1. marcasite-type cobalt pernitride: DFT-r2SCAN shear modulus 211 GPa, Young's modulus 503 GPa
2. Ni6Ir15Cu2Au4 in C2/m: DFT-r2SCAN density 18.46 g/cm³, energy above competing phases 58 meV/atom, cohesive energy 5.75 eV/atom, states at Fermi level 0.82 per eV per atom
3. TeS in P3221, (10-10) surface: r²SCAN+rVV10 surface energy 0.20 J/m²
4. K2LaSb3O10 in P23, ion: O, by: vacancy, directions: 1: r²SCAN (on a learned potential's structures, which DFT didn't relax again where its forces were small, with any size correction from that potential's own relaxations) migration barrier for O by vacancies along the easiest path 3.17 eV
5. copper iron sulfide (CuFeS2) in Pmc2_1: DFT-r2SCAN density 4.22 g/cm³, energy above competing phases 6 meV/atom, cohesive energy 4.15 eV/atom [lab value: CuFeS2 (chalcopyrite, I-42d): density 4.18 g/cm³ (298 K)]
6. AcNbO4(114) in I4_1/a: DFT-r2SCAN surface energy 0.93 J/m²
7. Cd6ZnSb2Te4 in C2: r²SCAN+rVV10 volume 32.3 Å³ per atom
8. N-niobium(V) oxide(20-1): DFT-r2SCAN surface energy 0.74 J/m²
9. Fe2Ir3 in R-3m: DFT-r2SCAN shear modulus 140 GPa, Young's modulus 359 GPa
10. Mn2Co2Ni2SnGe in P-4m2: DFT-r2SCAN net moment 1.49 μB per atom
11. magnesium selenite (MgSeO3) in C2/c: DFT-r2SCAN energy of formation -1.79 eV per atom [lab value: MgSeO3 (phase not stated): formation enthalpy -900.34 kJ/mol (298.15 K, solution calorimetry)]
12. Cs6SbTe5O11F7 in P-1: DFT-HSE06 computed band gap 5.00 eV